* a-HfO2 slab with 6.7 surface OH per nm², reaction O-[C6H11]* + HfCp(NMe2)3 → O-Hf(C5H5)(NMe2)2* + [C6H11]NMe2 (HfCp(NMe2)3 = (cyclopentadienyl)tris(dimethylamido)hafnium) at a full inhibitor layer of 3-hexyne (bound by hexyne + H* → C6H11*; 2.5 per nm²), at a gas pressure of 10 Pa, in a 1.19 nm² simulation cell: transition-state theory on r2SCAN+rVV10 (remark: not checked against measurements; a higher saddle may lie on the way; an unconfirmed saddle; one patch of a glass that a learned potential made; with estimated vibrations) log10 of the frequency factor for reaction of the adsorbed molecule in s⁻¹ at 250 °C 8.1, log10 of the first-order rate constant for reaction of the adsorbed species, in s⁻¹, at 250 °C -13.8